DFT results

- gaseous Ru(PhEt)(chd), name: (1,3-cyclohexadiene)(ethylbenzene)ruthenium: binary-encounter-Bethe (BEB) theory on Hartree-Fock orbitals with an ωB97M-V threshold (remark: not checked against measurements; Hartree-Fock's electronic state may differ from DFT's) total electron-impact ionization cross section at 50 eV 36.1 Å², total electron-impact ionization cross section at 70 eV 38.2 Å², total electron-impact ionization cross section at 100 eV 37.2 Å², total electron-impact ionization cross section at 200 eV 29.6 Å², total electron-impact ionization cross section at 500 eV 17.4 Å², total electron-impact ionization cross section at 1000 eV 10.5 Å²
- an isolated pair of neutral Na and Bi atoms, lowest electronic state found, relative to the separate atoms: scalar-relativistic ωB97M-V (remark: not checked against measurements; lacks spin-orbit coupling, which matters here) interatomic potential energy U(r) at r = 2.6 Å -0.971 eV
- W3CoB3 (space group Cmcm), r2SCAN structure, axes a < b < c: r2SCAN G/A (ballistic) across (001) 0.510 ×10¹⁵ S/m², G/A (ballistic) across (100) 0.434 ×10¹⁵ S/m², G/A (ballistic) across (010) 0.339 ×10¹⁵ S/m², G/A (ballistic) across (110) 0.427 ×10¹⁵ S/m², G/A (ballistic) across (101) 0.442 ×10¹⁵ S/m², G/A (ballistic) across (011) 0.420 ×10¹⁵ S/m²
- reaction SiH₃OO⁺(g) → O₂(g) + SiH₃⁺(g), parent molecule: silylperoxyl radical: ωB97M-V//ωB97X-D3(BJ) (remark: not checked against measurements; the ion is at best metastable) reaction energy for dissociation at 0 K 0.68 eV
- nitrogen incorporated in place of oxygen in the amorphous Ga₂O₃ network, O site, d(Ga–O) = 1.81, 1.89, 1.90 Å in the defect-free cell, EF = E_CBM, chemical potentials from ½N₂ and ½O₂: HISS (remark: a learned potential made the glass; not checked against measurements, and a related check on crystals missed; a single hole may be bound too weakly; one site in one model) formation energy in charge state 0 4.79 eV
- Ta_Si in TaSi₂(101̄2) (Si termination, depth 4.2 Å): rev-vdW-DF2 (remark: this method missed its lab check on pure metals) substitutional formation energy E_form (Ta supplied by solid tantalum, Si removed to solid silicon) 1.81 eV
- (2×2)-O/Ru(0001) (0.25 ML, hcp hollow), C atom (bonded to H and 2 C; one of 4 alike) of intact adsorbed benzotriazole, surface coverage 0.99 nm⁻²: RPBE ΔSCF on r²SCAN+rVV10 geometries (remark: not checked against measurements) core-level C 1s binding-energy shift (relative to C bonded to H and 2 C in gaseous benzotriazole, 1.38 and 1.40 Å from its heavy neighbours, after adding the adsorbate-free surface's work function) -1.50 eV
- multilayer MoS₂ with 5 layers in AbA–BcB–CaC–AbA–BcB registry, atomic planes listed from the bottom, A/B/C for anions and a/b/c for cations: r²SCAN+rVV10 lattice constant (fixed at the monolayer value) 3.171 Å, electrostatic potential difference (vacuum above minus vacuum below) -223.6 mV, out-of-plane polarization P_2D (positive upward) -1.980 pC/m
- gamma2′-AuCd, single-crystalline, (100) top surface, I ∥ [010], specularity parameter p = 0 at all surfaces: r²SCAN + a Boltzmann size-effect model (remark: not checked against measurements; its bulk resistivity comes from a calculation that missed its lab check) square-wire resistivity at 295 K and 5 nm linewidth 26.0 μΩ-cm, square-wire resistivity at 295 K and 10 nm linewidth 17.1 μΩ-cm, square-wire resistivity at 295 K and 20 nm linewidth 12.5 μΩ-cm
- gallium phosphide (GaP), phosphorus interstitial (Pᵢ), charge +1, Cs symmetry, local vibrational mode: the 3rd highest of 6 found about its light atoms: PBEsol at r²SCAN's lattice (remark: further local modes may be missing) harmonic vibrational frequency (64-site supercell, single k-point) 417 cm-1
- 4H-SiC(0001), with one OH on each top Si atom, ordered monolayer of the silanetriol C18H40O3Si (O-H* + R-Si(OH)3 → O-Si(OH)2R* + H2O, R = octadecyl), 3.49 molecules per nm², 2 per cell: BEEF-vdW on rev-vdW-DF2 geometries (remark: not checked against measurements; on the hexagonally stacked one of this polytype's two terraces; the silanes aren't cross-linked; a proton has passed between the heads, so the equation gives their average form) energy of reaction per attached molecule starting from the unfunctionalised substrate and the gas (negative if downhill) -1.07 eV
- hydrogen-terminated silicon (110) surface with one H atom on each topmost Si, reaction SiH3Me → SiH2Me* + H* (opening one of the surface's Si-Si bonds; SiH3Me = methylsilane), 1.25 nm² of surface per supercell: r²SCAN+rVV10 length of the new Si-Si bond in the product 2.36 Å, interatomic distance across the newly formed H–Si bond in the relaxed product 1.49 Å
- pristine NiSi(010) in the Pnma setting with b as the smallest lattice parameter, Cl atom (bonded to Si of the surface) of reacted SiHCl3 (split into Cl2HSi (on Ni and Si) and Cl (on Si)), surface coverage 0.89 nm⁻²: RPBE ΔSCF on r²SCAN+rVV10 geometries (remark: not checked against measurements; the thin slab distorts; the surface is metastable, as it has a lower form; other products may be lower) ΔBE(Cl 2p3/2) vs. Cl bonded to Si in SiHCl₃(g) (adsorbate-free surface work function Φ added) -3.25 eV
- layered hexagonal ZnO co-doped with 4.17 cat% Li and 4.17 cat% In, held flat, fully relaxed Zn₄₄Li₂In₂O₄₈ supercell, one special quasi-random structure: LDA (remark: not checked against measurements) unit-cell edge length a 3.383 Å, lattice parameter c 4.426 Å
- aluminum (Al), interstitial hydrogen (Hᵢ) diffusion, path: the lowest for long-range travel: r2SCAN (remark: a rival form or path lies close; the same calculation in PBEsol missed its lab check) migration volume (positive if pressure raises the barrier) 0.4 Å³, dE_m/dε for in-plane biaxial strain, (111) plane (ε > 0 in tension, min. over orientations) -12 meV/%, dE_m/dε for in-plane biaxial strain, (111) plane (ε > 0 in tension, max. over orientations) 1 meV/%, strain derivative of the migration barrier for uniaxial stress along [100] (tensile strain positive) -1 meV/%
- gaseous tris(dimethylamino)phosphine (P(NMe2)3), C atom (bonded to 3 H and N; one of 6 alike), molecule in isolation: PBEsol ΔSCF on r²SCAN+rVV10 geometries C 1s binding energy (referenced to the vacuum level, calibrated to one measured line) 290.99 eV, carbon 1s core-electron binding energy shift (ΔCEBE) from C bonded to 4 H in gaseous CH₄ 0.15 eV